hydroxylated (001) face of monoclinic-phase HfO2 bearing 7.6 bridging OH groups per square nanometer, surface Hf atom (bonded to 6 O, and to Cl of the adsorbate; 1.2 Å below the adsorbate-free surface's top heavy atom) beside intact adsorbed Cl2, θ = 0.95 nm⁻² / HSE06 ΔSCF on r2SCAN+rVV10 geometries (remark: its lab check passed, but had no case like this; less sure for a transition metal in a compound) / binding energy offset of the hafnium 4f7/2 photoemission peak from the substrate's own peak: 0.07 eV